HSE06 gives LaTiO2N in Ima2 an atomic volume of 12.2 Å³ per atom.

PBE predicts that K₃SbS₄ in I-43m (NSP calculation) has a theoretical direct gap Eg^dir of 2.25 eV.